With HSE, we obtain for a neutral Na interstitial in β-sodium azide (32-atom cell) a calculated largest eigenvalue gap in the neighborhood of the Fermi level of 3.269 eV, a calculated ε(lowest unoccupied) − ε(highest occupied) of 0.427 eV, a net spin magnetic moment per cell of 1 Bohr magnetons and a highest spin moment of any atom of 0.072 Bohr magnetons.
With PET-OMAD-S (machine-learned potential), we obtain for the neutral vanadium vacancy (site 3 of 3) in TaV5C6 (C2/m, no. 12) (36-atom cell, from the pure elements) a defect formation energy of 4.53 eV.
Calculations on the (110) YSc4Pd5 surface (P4/mmm, no. 123) (9.4 Å film) with HISS (remark: doubtful) yield an electronic density of states near the Fermi level (within about 0.2 eV) of 0.522 states/eV per atom.
Calculations on Ag5Te2Se (C2/c, no. 15) with WC yield an electronic density of states near the Fermi level (within about 0.4 eV) of 0.369 states/eV per atom.
Calculations on the (100) surface of Au5Cu4Ga2 (C2/m) (4.3 Å film) with LDA (remark: doubtful) yield an electronic density of states near the Fermi level (within about 0.2 eV) of 0.277 states/eV per atom.
With HSE, we obtain for Cd substituting for Al in Co2AlSi2 (P-3m1) (1 in 9) a ΔE_sub of 2.87 eV.
Calculations on Ni3AgSn2Bi (Cm, no. 8) with HISS yield an electronic density of states near the Fermi level (within about 0.2 eV) of 0.327 states/eV per atom.
With r²SCAN, we obtain for Ti6CN2 (P42/mnm, no. 136) an average volume per atom of 12.5 Å³ per atom.
Calculations on the neutral O vacancy (next to 2 Ti and 2 V) in ordered V2Hf0.5Ti0.5O5 (Amm2, no. 38) (48-atom cell) with GGA-PBEsol yield an electronic density of states near the Fermi level (within about 0.4 eV) of 0.635 states/eV per atom, a spin polarization near EF of 92.52 %, a net spin magnetic moment per cell of 24 Bohr magnetons and a highest spin moment of any atom of 1.531 Bohr magnetons.
With SevenNet-l3i5 (machine-learned potential), we obtain for CuSiF6 (P-1) a Hill shear modulus of 27.64 GPa, a Hill-averaged Young's modulus of 66.86 GPa and a Poisson's ratio (Hill) of 0.209.
Calculations on a thin (100)-oriented layer of Zr2ZnAl (about 11 Å thick ({110} on the underlying tetragonal axes), with In for the outermost Al) with HSE12s yield a calculated band gap of 0.00 eV.
With r²SCAN, we obtain for the (100) Cs2AuBr7 surface (I4/mmm, no. 139) (15.9 Å film) a conduction band minimum below the vacuum level of 5.23 eV.